Computed values

HfSi5N8 [Pm]
functional: DFT-PBE
directional harmonic mean hole mass ⟨1/mh*⟩⁻¹: 1.164 m_e

BaTi2O5 [C2/m]
functional: DFT-r2SCAN
directional harmonic mean hole mass ⟨1/mh*⟩⁻¹: 3.639 m_e

MnCr2O4 [I4_1md]
functional: DFT-PBE
remark: doubtful
directional harmonic mean hole mass ⟨1/mh*⟩⁻¹: 3.590 m_e

LaTlSSe [R3m]
functional: revPBE
directional harmonic mean hole mass ⟨1/mh*⟩⁻¹: 0.420 m_e

CdZnTe2 [Cm], +3% biaxial strain parallel to (001), zero out-of-plane strain
functional: DFT-PBEsol
directional harmonic mean hole mass ⟨1/mh*⟩⁻¹: 0.183 m_e
energy relative to the unstrained structure: 15.25 meV/atom
⟨σ∥⟩ (tension positive): 2.609 GPa

AlTaO4 [C2/c], biaxially strained by +2.25% in the (001) plane
functional: DFT-PBEsol
remark: doubtful
directional harmonic mean hole mass ⟨1/mh*⟩⁻¹: 2.253 m_e

GeSn2N4 [P21/m], +5.4% shear strain between [100] and [010]
functional: DFT (LDA)
remark: doubtful
directional harmonic mean hole mass ⟨1/mh*⟩⁻¹: 1.993 m_e

In3GaSe3S [P3m1]
functional: r2SCAN+D3(BJ)
directional harmonic mean hole mass ⟨1/mh*⟩⁻¹: 0.251 m_e

ScInAl4N6 [Cm]
functional: DFT-PBEsol
remark: doubtful
directional harmonic mean hole mass ⟨1/mh*⟩⁻¹: 1.614 m_e

gray Se, biaxially strained by +2% in the (0001) plane
functional: rVV10
directional harmonic mean hole mass ⟨1/mh*⟩⁻¹: 0.335 m_e
energy relative to the unstrained structure: 1.933 meV/atom
⟨σ∥⟩ (tension positive): 0.555 GPa
expt.: unstrained Se (trigonal, P3121): hole mass = 1.4 m_e (density-of-states)

CaAl2SnO6 [R32], external pressure of 15 GPa
functional: vdW-DF-cx
remark: doubtful
directional harmonic mean hole mass ⟨1/mh*⟩⁻¹: 1.878 m_e

Mg5Cd2O7 [C2/m]
functional: DFT-PBEsol
directional harmonic mean hole mass ⟨1/mh*⟩⁻¹: 1.477 m_e

MoSeTe [Pm], biaxially strained by +0.8% in the (001) plane
functional: vdW-DF-C09
directional harmonic mean hole mass ⟨1/mh*⟩⁻¹: 1.446 m_e
energy relative to the unstrained structure: 1.617 meV/atom
⟨σ∥⟩ (tension positive): 1.339 GPa

NaInCl4 [R-3m], external pressure of 4.5 GPa
functional: PBE+D3(BJ)
remark: doubtful
directional harmonic mean hole mass ⟨1/mh*⟩⁻¹: 1.926 m_e

Cd4S3Se [R3m], +2% biaxial strain parallel to (0001), zero out-of-plane strain
functional: PBE+D3(BJ)
directional harmonic mean hole mass ⟨1/mh*⟩⁻¹: 0.294 m_e

Ba3HfTi2O9 [Pmm2]
functional: DFT-PBE
remark: doubtful
directional harmonic mean hole mass ⟨1/mh*⟩⁻¹: 1.276 m_e